PET-OMAD-S (machine-learned potential) run on Li2AuIn [F-43m] finished: shear modulus (Hill average) = 19.88 GPa, Young's modulus (Hill average) = 53.78 GPa, elastic constant C11 = 69.49 GPa, elastic constant C12 = 56.46 GPa, elastic constant C44 = 40.10 GPa, Poisson's ratio (Hill average) = 0.353
PET-OMAD-S (machine-learned potential) run on defect chalcopyrite CdIn2Se4 [I-4] finished: shear modulus (Hill average) = 16.06 GPa, Young's modulus (Hill average) = 40.55 GPa, elastic constant C11 = 39.42 GPa, elastic constant C12 = 20.48 GPa, elastic constant C13 = 23.07 GPa, elastic constant C33 = 44.87 GPa
DFT-PBEsol run on rock-salt SrS [Fm-3m], at 4 GPa finished: shear modulus (Hill average) = 39.06 GPa, Young's modulus (Hill average) = 98.82 GPa, elastic constant C11 = 165.5 GPa, elastic constant C12 = 22.33 GPa, elastic constant C44 = 25.41 GPa
DFT-PBEsol run on LiNO3 [R-3c] finished: shear modulus (Hill average) = 28.66 GPa, Young's modulus (Hill average) = 70.61 GPa, elastic constant C11 = 104.3 GPa, elastic constant C12 = 29.96 GPa, elastic constant C13 = 16.89 GPa